Computed values

At the r2SCAN meta-GGA level, Ti2NbTa2C5 in R3m shows a density of states within about 0.4 eV of the Fermi level of 0.287 states/eV per atom.
According to PBE+D3(BJ), a neutral tellurium vacancy in HfSiTe in P4/nmm, #129 (cell size N_atoms = 24) has a density of states within about 0.4 eV of the Fermi level of 0.328 states/eV per atom.